Computed values

α-Al2O3, complex formed by the oxygen vacancy and the oxygen vacancy (V(O)–V(O)), charge +2, atom: Al with 4 O at 1.82 to 1.96 Å, 1.9 Å from the defect; r²SCAN (remark: the vacancy's electrons may be shared out unevenly); ground-state partial charge on aluminum from Bader analysis: 1.79 e; Bader charge difference Δq of Al (defective minus pristine crystal): -0.72 e